## CaLaZnCu (space group P3m1)
DFT-PBEsol results
remark: doubtful
⟨v_F⟩: 2.400 10⁵ m/s
in-plane Drude plasma frequency: 2.081 eV

## SnSTe (space group C2/m), biaxial ε_∥ = -0.8%, (100) plane
rev-vdW-DF2 results
remark: without LO-TO splitting
highest-frequency Γ mode without LO–TO splitting: 266 cm-1